{"compound": "Na2TlAu3Te3", "space_group": "R-3c", "system": "nonmagnetic calculation", "method": "r2SCAN+rVV10", "mass per unit volume [g/cm3]": 8.31, "E_coh [eV/atom]": 3.05, "total DOS at the Fermi energy [per eV per atom]": 0.027}